formula & symmetry & case & method & remark & result \\
\hline
bare Cu(111) & - & O atom (bonded to N, and to Cu of the surface) of intact adsorbed Co(CO)3(NO), coverage 1.14 per nm² & r2SCAN on r2SCAN+rVV10 geometries & - & initial-state Bader charge of O (no core hole) -0.57 e; O Bader charge (core-hole state, incl. hole charge) -0.49 e; adsorbate Bader electron gain in the core-hole state (overstates charge transfer) 0.93 \\
O vacancy with 2 H atoms added near the interface between orthorhombic Hf0.5Zr0.5O2(100) and amorphous SiO2 & - & 5.9 Å into the orthorhombic Hf0.5Zr0.5O2 from interface 1 & DFT-HSE06 & one site in one model; this method missed its lab check & Fermi-contact term A_iso for Zr-91, atom of highest spin density, q = -3 35.6 MHz \\
amorphous Si2N2O terminated with 1.7 NH2, 3.4 OH and 3.4 NH per nm² & - & O atom (in CO; bonded to C; accepting an H bond from N) of reacted CO (turned into CH2NO (with NH2 from the slab, on Si)), coverage 0.85 per nm² & r2SCAN ΔSCF on r2SCAN+rVV10 geometries & its lab check passed, but had no case like this; one small patch, and a learned potential made the glass; the surface is metastable, as it has a lower form; other products may be lower & O 1s BE (vs. E_vac of the adsorbate-free surface, one-point calibration to experiment) 536.20 eV; O 1s chemical shift referenced to the substrate's own O 1s line -0.15 eV; initial-state O 1s chemical shift referenced to the substrate signal -0.53 eV; O 1s final-state shift vs. the substrate line 0.38 eV \\
W2C & P-31m & F trapped at a vacancy of W, F next to 3 W and 1 C & DFT-r2SCAN & - & net Bader charge of fluorine -0.76 e; QTAIM atomic basin volume of F 9.4 Å3 \\